## trigonal Pt2S2SeTe (space group No. 156)
PBE+D3(BJ) results
mean density of states in a window of roughly ±0.2 eV centred on EF: 0.264 states/eV per atom

## (001) monoclinic Ta3Ge2Si4 surface (space group No. 5), 20.0 Å film
r2SCAN+rVV10 results
mean density of states in a window of roughly ±0.2 eV centred on EF: 0.533 states/eV per atom

## 4H-Cu (space group P63/mmc), (0001) surface, 10.3 Å film
LDA (VWN) results
mean density of states in a window of roughly ±0.2 eV centred on EF: 0.328 states/eV per atom

## (0001) hexagonal Cu3Sn surface (space group No. 194), 4.3 Å film
r2SCAN+D3(BJ) results
mean density of states in a window of roughly ±0.2 eV centred on EF: 0.483 states/eV per atom

## Ca3Au (space group Pnma), (010) surface, 9.7 Å film
PBE results
remark: doubtful
mean density of states in a window of roughly ±0.2 eV centred on EF: 0.829 states/eV per atom

## monoclinic TiSnSe2Te2 (space group No. 6), 2D form, 1 layer
rev-vdW-DF2 results
mean density of states in a window of roughly ±0.2 eV centred on EF: 0.419 states/eV per atom

## VSnS4 (space group C2/m), sheet, 1 layer
LDA results
mean density of states in a window of roughly ±0.2 eV centred on EF: 0.460 states/eV per atom
spin polarisation of the electronic states near the Fermi level: 62.46 %
maximum atom-resolved spin moment: 0.892 Bohr magnetons

## HfTa2C3 (space group I4/mmm), (001) surface, 6.7 Å film
rev-vdW-DF2 results
remark: doubtful
mean density of states in a window of roughly ±0.2 eV centred on EF: 0.235 states/eV per atom